Simulation summary

gas-phase dissociative electron attachment e⁻ + Ru(allyl)I(CO)2 → RuI(CO)2⁻ + allyl / r2SCAN-D4//ωB97X-D3(BJ) (remark: not checked against measurements) / thermochemical onset at 0 K: -0.43 eV
the gas-phase dissociative ionization e⁻ + Ta(NEt)F3 → TaF3 + NEt⁺ (rearranged) + 2 e⁻ / ωB97M-V//ωB97X-D3(BJ) (remark: not checked against measurements) / thermochemical onset at 0 K: 12.51 eV
gas-phase ion-pair formation e⁻ + TaCl3(OEt) → TaCl2(OEt)⁺ + Cl⁻ + e⁻ / B2GP-PLYP-D3(BJ)//ωB97X-D3(BJ) (remark: not checked against measurements) / thermochemical onset at 0 K: 7.50 eV
gas-phase ion-pair formation e⁻ + ZrCl(NMe2) → Zr(NMe2)⁺ (rearranged) + Cl⁻ + e⁻ / ωB97M-V//ωB97X-D3(BJ) (remark: not checked against measurements; a ground state's spin is unsure) / thermochemical onset at 0 K: 7.33 eV
gas-phase ion-pair formation e⁻ + BCl(NMe2) → BCl⁻ + NMe2⁺ + e⁻ / B2GP-PLYP-D3(BJ)//ωB97X-D3(BJ) (remark: not checked against measurements; a ground state's spin is unsure; the ion is taken intact, though it has a lower isomer) / thermochemical onset at 0 K: 12.66 eV
the gas-phase dissociative electron attachment e⁻ + NbOF3 → NbOF2 + F⁻ / CCSD(T)//ωB97X-D3(BJ) (remark: not checked against measurements; some of this molecule's thresholds have a large triples correction) / thermochemical onset at 0 K: 2.87 eV
the gas-phase ion-pair formation e⁻ + RhH(PF3) → Rh(PF3)⁺ + H⁻ + e⁻ / ωB97M-V//ωB97X-D3(BJ) (remark: not checked against measurements; unsure, as CCSD(T) disagrees) / thermochemical onset at 0 K: 9.62 eV
the gas-phase dissociative electron attachment e⁻ + AsH(NHMe)2 → AsH(NHMe) + NHMe⁻ / CCSD(T)//ωB97X-D3(BJ) (remark: not checked against measurements) / thermochemical onset at 0 K: 2.21 eV
gas-phase ion-pair formation e⁻ + CS → C⁻ + S⁺ + e⁻ / B2GP-PLYP-D3(BJ)//ωB97X-D3(BJ) (remark: not checked against measurements) / thermochemical onset at 0 K: 16.25 eV
the gas-phase dissociative electron attachment e⁻ + CH2C≡CH → CH2C⁻ + CH, parent molecule: propargyl radical / ωB97M-V//ωB97X-D3(BJ) (remark: not checked against measurements) / thermochemical onset at 0 K: 6.20 eV
reaction CF3OCF3(g) + e⁻ → CF3O(g) + CF3⁺(g) + 2e⁻, parent molecule: bis(trifluoromethyl) ether / B2GP-PLYP-D3(BJ)//ωB97X-D3(BJ) (remark: this method's mean absolute error is over its lab check's limit) / thermochemical onset at 0 K: 13.50 eV
gas-phase ion-pair formation e⁻ + GaPhCl2 → GaCl2⁻ + Ph⁺ + e⁻ / B2GP-PLYP-D3(BJ)//ωB97X-D3(BJ) (remark: not checked against measurements) / thermochemical onset at 0 K: 8.91 eV
Br-loss channel forming WClBr3⁻ in DEA to gaseous WClBr4 / PBE0-D3(BJ)//ωB97X-D3(BJ) (remark: not checked against measurements) / thermochemical onset at 0 K: -0.12 eV
I-loss channel forming ZrOI⁻ in DEA to gaseous ZrOI2 / B2GP-PLYP-D3(BJ)//ωB97X-D3(BJ) (remark: not checked against measurements; includes a large, rough spin-orbit shift) / thermochemical onset at 0 K: 2.23 eV
gas-phase DEA reaction e⁻ + WCl → W + Cl⁻ / r2SCAN-D4//ωB97X-D3(BJ) (remark: not checked against measurements; a ground state's spin is unsure) / thermochemical onset at 0 K: 0.67 eV
the gas-phase dissociative ionization e⁻ + Al(O)Me → AlO + CH3⁺ + 2 e⁻ / CCSD(T)//ωB97X-D3(BJ) (remark: not checked against measurements) / thermochemical onset at 0 K: 12.93 eV
gas-phase dissociative ionization e⁻ + SeMe(SiH3) → SeMe + SiH3⁺ + 2 e⁻ / ωB97M-V//ωB97X-D3(BJ) (remark: not checked against measurements) / thermochemical onset at 0 K: 11.08 eV
gas-phase dissociative electron attachment e⁻ + MgCp(NCO) → Mg(NCO)⁻ + Cp / PBE0-D3(BJ)//ωB97X-D3(BJ) (remark: not checked against measurements) / thermochemical onset at 0 K: 1.91 eV
gas-phase ion-pair formation e⁻ + MoO2(acac) → MoO(acac)⁺ + O⁻ + e⁻, acac: acetylacetonato / B2GP-PLYP-D3(BJ)//ωB97X-D3(BJ) (remark: not checked against measurements) / thermochemical onset at 0 K: 11.76 eV
gas-phase dissociative electron attachment e⁻ + GeCl3(OPh) → GeCl3⁻ + OPh / r2SCAN-D4//ωB97X-D3(BJ) (remark: not checked against measurements) / thermochemical onset at 0 K: -1.13 eV
gas-phase ion-pair formation e⁻ + IrMeCl → IrMe⁺ + Cl⁻ + e⁻ / ωB97M-V//ωB97X-D3(BJ) (remark: not checked against measurements; a ground state's spin is unsure) / thermochemical onset at 0 K: 8.07 eV
gas-phase dissociative electron attachment e⁻ + MoCp2(OH) → MoCp(OH)⁻ + Cp / r2SCAN-D4//ωB97X-D3(BJ) (remark: not checked against measurements) / thermochemical onset at 0 K: 2.83 eV
dissociative electron ionisation of an isolated CH2FCN molecule giving neutral CH2CN, F⁺ and 2 outgoing electrons, parent molecule: fluoroacetonitrile / CCSD(T)//ωB97X-D3(BJ) / thermochemical onset at 0 K: 21.52 eV
dissociative electron ionisation of an isolated IrO2I2 molecule giving neutral IrO2I, I⁺ and 2 outgoing electrons / ωB97M-V//ωB97X-D3(BJ) (remark: not checked against measurements; includes a large, rough spin-orbit shift) / thermochemical onset at 0 K: 10.74 eV
gas-phase dissociative electron attachment e⁻ + WO2(NMe2) → WO2⁻ + NMe2 / B2GP-PLYP-D3(BJ)//ωB97X-D3(BJ) (remark: not checked against measurements; spin-contaminated) / thermochemical onset at 0 K: 2.48 eV
electron-impact fragmentation of PtCl2(CO) gas into the cation PtCl(CO)⁺ and the atomic anion Cl⁻ / CCSD(T)//ωB97X-D3(BJ) (remark: not checked against measurements) / thermochemical onset at 0 K: 8.78 eV
the gas-phase dissociative ionization e⁻ + NiF(OH) → Ni(OH) + F⁺ + 2 e⁻ / ωB97M-V//ωB97X-D3(BJ) (remark: not checked against measurements) / thermochemical onset at 0 K: 22.52 eV
the gas-phase dissociative ionization e⁻ + IrCp(N2) → IrCp⁺ + N2 + 2 e⁻ / r2SCAN-D4//ωB97X-D3(BJ) (remark: not checked against measurements) / thermochemical onset at 0 K: 8.45 eV
gas-phase dissociative electron attachment e⁻ + cyclohexanone → C6H9O⁻ (SMILES O=C1[CH]CCCC1) + H / r2SCAN-D4//ωB97X-D3(BJ) (remark: not checked against measurements) / thermochemical onset at 0 K: 2.22 eV
gas-phase dissociative electron attachment e⁻ + Zn(MeCp) → Zn + MeCp⁻ / ωB97M-V//ωB97X-D3(BJ) (remark: not checked against measurements) / thermochemical onset at 0 K: -1.07 eV
gas-phase dissociative ionization e⁻ + Nb(NtBu)H → NbH⁺ + NtBu + 2 e⁻ / ωB97M-V//ωB97X-D3(BJ) (remark: not checked against measurements; unsure, as CCSD(T) disagrees) / thermochemical onset at 0 K: 12.19 eV
dissociative electron ionisation of an isolated InFBr molecule giving neutral InF, Br⁺ and 2 outgoing electrons / r2SCAN-D4//ωB97X-D3(BJ) (remark: not checked against measurements) / thermochemical onset at 0 K: 13.31 eV